First-principles data

rev-vdW-DF2 predicts that the reaction SiHCl2* → SiHCl* + Cl* on Si-terminated hexagonal MoSi2(10-11) has a TS Cl···Si distance (bond cleavage) of 2.29 angstrom, a rigid-slab imaginary frequency at the first-order saddle point, given as a positive number of 22 cm-1, a net QTAIM charge on the adsorbate in the transition state of -0.39 e and a ΔZPE‡ (forward) of -0.01 eV.